Simulation summary

regular As-As bond + F, near the Al2O3/GaAs(001) interface, As-terminated, 1.0 Å into the GaAs from interface 1, the upper As-terminated (001) face of GaAs against Al2O3 by HSE (remark: one site in one model; the passivant doesn't stay bonded at the defect; the defect moves or rebonds away from this site; includes a wider rearrangement of the stack; not checked against measurements) -> passivation reaction energy (negative if exothermic) exchanging atoms with F2 molecules (Fermi level at mid-gap of GaAs) -4.39 eV, passivation reaction energy (negative if exothermic) from HF, releasing 1/2 H2 (Fermi level at mid-gap of GaAs) -1.49 eV